Computed values

compound	symmetry	system	method	elastic Debye temperature [K]
CuAu-ordered Ga2SbAs	P-4m2	1 + 1 superlattice	PET-MAD-S 1.6 (machine-learned potential)	284.3
Al2AsP	R3m	1 + 1 superlattice	r2SCAN	471.3
Mg6SSe5	Cm	-	PET-OMat-S (machine-learned potential)	254.1
GeSiTiZr	Pm	-	PET-OMAD-S (machine-learned potential)	476.2
AsIn4PSb2	Pc	m/n superlattice, m = 2, n = 2	SevenNet-0 (machine-learned potential)	160.0
AsGa4PSb2	Cm	-	PET-OMat-S (machine-learned potential)	282.4
NaAgIn2Se4 (sodium silver indium selenide)	I-4	m/n superlattice, m = 1, n = 1	PET-OMat-S+D3(BJ) (machine-learned potential)	145.0
MgCdSi2As2P2	C2	1 + 1 superlattice	MACE-MPA-0 (machine-learned potential)	317.0
Pb2HfTiN4	Pmc21	2 + 2 superlattice	PBEsol	262.4
SiGeTeS3	P1	1 + 1 superlattice	PET-MAD-S 1.6+D3(BJ) (machine-learned potential)	240.2
palladium diarsenide	C2/c	-	PBE	284.0
BInP2	P-4m2	-	PBE	450.7